When a (11-20) slab of MgPbSe<sub>2</sub> (magnesium lead selenide) (#160) (6.0 Å film) is calculated with HSE06 hybrid DFT, the surface energy is 0.36 J/m2. We ran PET-OMat-S (machine-learned potential) on a (100) slab of Mn-Fe-Ni compound MnFe<sub>5</sub>Ni<sub>6</sub> (#12) (18.2 Å film) and found that its surface energy is 2.14 J/m2. When a (010) slab of CsKPt<sub>2</sub>O<sub>4</sub> (cesium potassium platinum oxide) (#38) (5.1 Å film) is calculated with r2SCAN meta-GGA, the surface energy is 0.13 J/m2. When a (100) slab of CaZrV<sub>2</sub>O<sub>8</sub> (calcium zirconium vanadium oxide) (#119) (7.0 Å film) is calculated with SG4 (remark: doubtful: it includes the strain energy of another functional's geometry), the surface energy is 0.39 J/m2. When Sc<sub>2</sub>Ge<sub>2</sub>Te<sub>5</sub> (010) (#8) (8.8 Å film) is calculated with r2SCAN meta-GGA, the surface energy is 0.28 J/m2. When the (010) surface of Rb2Cu2ZrS4 (C2/m) (5.7 Å film) is calculated with DFT-LDA (remark: doubtful: it includes the strain energy of another functional's geometry), the surface energy is 0.72 J/m2. When Zn<sub>4</sub>SSe<sub>3</sub> (11-20) (#156) (9.8 Å film) is calculated with GGA-PBEsol, the surface energy is 0.37 J/m2. We ran r2SCAN+rVV10 on LaYO<sub>2</sub>Te (100) (#107) (4.0 Å film) and found that its surface energy is 0.94 J/m2. We ran EAM (force field) on a (001) slab of Fe-Pd-Ni compound Fe<sub>2</sub>PdNi<sub>6</sub> (#12) (14.3 Å film) and found that its surface energy is 2.06 J/m2. We ran vdW-DF-cx on a (10-10) slab of La-Ru-In compound LaRuIn (#189) (6.4 Å film) (remark: doubtful: it includes the strain energy of another functional's geometry) and found that its surface energy is 1.42 J/m2. When a (100) slab of CaAuBiSe<sub>3</sub> (calcium gold bismuth selenide) (#11) (15.1 Å film) is calculated with SCAN+rVV10 (remark: doubtful: it includes the strain energy of another functional's geometry), the surface energy is 0.53 J/m2. In experiments on SiC (hexagonal, P63mc), the mean surface energy is 3 J/m². When SiC (010) (#38) (12.6 Å film) is calculated with GGA-PBEsol, the surface energy is 2.36 J/m2. When a (11-20) slab of Co-Cu-In compound CoCuIn<sub>3</sub> (#156) (4.4 Å film) is calculated with r2SCAN meta-GGA, the surface energy is 0.96 J/m2. We ran GGA-PBEsol on a (11-20) slab of HfTiNbN<sub>3</sub> (hafnium titanium niobium nitride) (#156) (4.6 Å film) and found that its surface energy is 2.85 J/m2. We ran HSE06 hybrid DFT on a (001) slab of La-Ru-Au compound La<sub>4</sub>RuAu (#15) (12.2 Å film) (remark: doubtful: it includes the strain energy of another functional's geometry) and found that its surface energy is 0.88 J/m2. When a (11-20) slab of CdHgO<sub>2</sub> (cadmium mercury oxide) (#166) (3.5 Å film) is calculated with SOGGA, the surface energy is 0.39 J/m2. We ran DFT-LDA on a (10-10) slab of Y<sub>3</sub>PtAl<sub>3</sub>Si<sub>2</sub> (yttrium platinum aluminum silicide) (#189) (5.9 Å film) (remark: doubtful: it includes the strain energy of another functional's geometry) and found that its surface energy is 1.49 J/m2. When LaNiO<sub>6</sub>I (11-20) (#149) (10.4 Å film) is calculated with CHGNet 0.3.0+D3(BJ) (machine-learned potential), the surface energy is 1.13 J/m2. When monoclinic AlNbO<sub>4</sub> (001) (#12) (12.3 Å film) is calculated with GGA-PBEsol, the surface energy is 0.84 J/m2. We ran HSE12 on a (101) slab of Hf-Pd-Zn compound HfPd<sub>4</sub>Zn<sub>5</sub> (#123) (12.1 Å film) (remark: doubtful: it includes the strain energy of another functional's geometry) and found that its surface energy is 1.60 J/m2. When a (100) slab of RbNaS (rubidium sodium sulfide) (#129) (9.3 Å film) is calculated with r2SCAN meta-GGA, the surface energy is 0.40 J/m2. When the (001) surface of BaPt4B4 (I4/m) (5.3 Å film) is calculated with r2SCAN+SOC (remark: doubtful: it includes the strain energy of another functional's geometry), the surface energy is 1.37 J/m2. We ran r2SCAN meta-GGA on a (10-10) slab of Zr-V-Pt compound Zr<sub>2</sub>V<sub>3</sub>Pt (#194) (4.4 Å film) and found that its surface energy is 2.34 J/m2. We ran vdW-DF-C09 on the (100) surface of Cu2NiAsS4 (I-42m) (10.4 Å film) (remark: doubtful: it includes the strain energy of another functional's geometry) and found that its surface energy is 0.79 J/m2. When a (10-11) slab of Cu-Al compound CuAl<sub>4</sub> (#166) (12.1 Å film) is calculated with GGA-PBEsol, the surface energy is 1.10 J/m2. We ran EAM (force field) on the (100) surface of NiAl2 (C2/m) (19.3 Å film) and found that its surface energy is 1.26 J/m2. We ran r2SCAN meta-GGA on a (11-20) slab of PbSnO<sub>3</sub> (lead tin oxide) (#148) (5.5 Å film) and found that its surface energy is 0.76 J/m2. When a (001) slab of Mn-Co-Ni compound Mn<sub>6</sub>Co<sub>5</sub>Ni (#71) (18.0 Å film) is calculated with r2SCAN+rVV10, the surface energy is 2.79 J/m2. When a (110) slab of Nb-In compound Nb<sub>5</sub>In (#123) (9.6 Å film) is calculated with r2SCAN+rVV10 (remark: doubtful: it includes the strain energy of another functional's geometry), the surface energy is 2.30 J/m2. When the (001) surface of RuCoAl (Cmcm) (8.5 Å film) is calculated with DFT-LDA (remark: doubtful: it includes the strain energy of another functional's geometry), the surface energy is 2.37 J/m2. When a (110) slab of Ta-Ru compound Ta<sub>2</sub>Ru<sub>3</sub> (#139) (6.7 Å film) is calculated with rMS-RPBEl (remark: doubtful: it includes the strain energy of another functional's geometry), the surface energy is 2.55 J/m2. We ran r2SCAN meta-GGA on LaRhAsO (100) (#129) (4.1 Å film) and found that its surface energy is 1.06 J/m2.